DFT results

DFT (r2SCAN) run on Ni₁₂Ga₃Sn intermetallic (space group P4/mmm) finished: free-carrier plasma frequency = 3.25 eV, Fermi velocity vF (rms) = 2.94 ×10⁵ m/s, ρ0 × λ = 16.8 ×10⁻¹⁶ Ω m², ħω_p,min = 2.92 eV, maximum plasma frequency = 3.40 eV, resistivity scaling figure of merit ρλ for the best axis = 15.1 ×10⁻¹⁶ Ω m²
r²SCAN+U run on Li₂SrCoO₄ (lithium strontium cobalt oxide) (space group I4̄2m) finished: dNN(Co–O) = 1.80 Å, dNN(Li–O) = 2.01 Å, dNN(Sr–O) = 2.50 Å
DFT (r2SCAN) run on K₂SrIn₇ intermetallic (space group Cmcm) finished: Bader volume averaged over K sites = 22.2 Å³, Bader volume averaged over Sr sites = 21.6 Å³, Bader volume averaged over In sites = 33.7 Å³
hybrid DFT (HSE06) run on Pd2Si (space group P-62m) finished: calculated energy band gap = 0.00 eV; vs measured: band gap = 0 eV (a metal, no gap)